{"compound": "Ca₂SnS₃", "space_group": "C2/c, #15", "system": "at the lattice parameters of Sr₂SnS₃", "method": "r2SCAN", "mean distance to the nearest neighbour [Å]": 2.815, "mean distance from the Ca site to its 6 nearest neighbours [Å]": 2.985}
{"compound": "GeSi₇", "space_group": "Cm, #8", "system": "(001) in-plane biaxial strain of -2.4%, no out-of-plane cell relaxation", "method": "evGW0@r²SCAN", "calculated smallest direct gap [eV]": 1.496}
{"compound": "cotunnite-type PbBr2", "space_group": "Pnma", "system": "at 2 GPa", "method": "PBEsol", "elastic Debye temperature [K]": 139.0}
{"compound": "Hf₂H₄SeS₃", "space_group": "Cm, #8", "method": "HSE06+D3(BJ)", "remark": "doubtful: the cell and its end members may not have kept one structure", "energy of mixing from HfH2Se2 and HfH2S2 in the C2/m structure [meV/atom]": 0.420}
{"compound": "Ti₂MoSn", "space_group": "P4/mmm, #123", "method": "PET-OMat-S (machine-learned potential)", "energy of formation [eV/atom]": -0.3}
{"compound": "BaZnCd₃", "space_group": "I4mm, #107", "method": "r2SCAN", "energy of formation [eV/atom]": -0.3}
{"compound": "YPdP", "space_group": "P6₃/mmc, #194", "method": "vdW-DF2", "volume [Å³/atom]": 21}
{"compound": "Pd₂Tl₃", "space_group": "P-3m1, #164", "system": "(10-10) in-plane biaxial strain of -2.4%, no out-of-plane cell relaxation", "method": "PET-OMat-S (machine-learned potential)", "remark": "without LO-TO splitting", "top optical phonon [cm-1]": 160}